Task: estimate the HISS+SOC result for PtAu3 (C2/m) (+1.2% biaxial strain in the (001) plane).
Answer: average DOS within approximately ±0.2 eV of the Fermi level 0.281 states/eV per atom, mean Fermi velocity ⟨v_F⟩ 9.503 10⁵ m/s, ΔE vs. the undeformed cell 1.710 meV atom⁻¹ and average in-plane stress (σ_xx + σ_yy)/2 (tensile > 0) 1.496 GPa

Task: estimate the DFT (PBEsol) result for tetragonal Ni2B (I4/mcm) (-1% (001) biaxial strain).
Answer: average DOS within approximately ±0.2 eV of the Fermi level 0.579 states/eV per atom, ΔE vs. the undeformed cell 2.657 meV atom⁻¹ and average in-plane stress (σ_xx + σ_yy)/2 (tensile > 0) -5.221 GPa

Task: estimate the HSE06 hybrid DFT result for tetragonal Zn4Pt3Rh (P4/mmm) (sheared by +3% between the [100] and [001] axes).
Answer: average DOS within approximately ±0.2 eV of the Fermi level 0.135 states/eV per atom, ΔE vs. the undeformed cell 4.412 meV atom⁻¹ and τ_shear 3.296 GPa

Q: What does HISS+SOC give for tetradymite-type Hf2PTe2?
A: The average DOS within approximately ±0.2 eV of the Fermi level is 0.258 states/eV per atom.

Task: estimate the PBEsol+SOC result for CaSrSb2As2 (Pm).
Answer: average DOS within approximately ±0.2 eV of the Fermi level 0.279 states/eV per atom

Q: What does rev-vdW-DF2 give for V4CP2N (P-3m1)?
A: The average DOS within approximately ±0.2 eV of the Fermi level is 0.591 states/eV per atom.

Q: What does v2-sregTM give for orthorhombic ZnRhMg (Amm2) (+3% (100) biaxial strain)?
A: The average DOS within approximately ±0.2 eV of the Fermi level is 0.260 states/eV per atom.

Task: estimate the r2SCAN meta-GGA result for hexagonal SnCoMg2 (P6_3/mmc) (under uniaxial strain of -1% in the [11-20] direction).
Answer: average DOS within approximately ±0.2 eV of the Fermi level 0.540 states/eV per atom, ΔE vs. the undeformed cell 0.659 meV atom⁻¹ and tension-positive uniaxial stress -1.270 GPa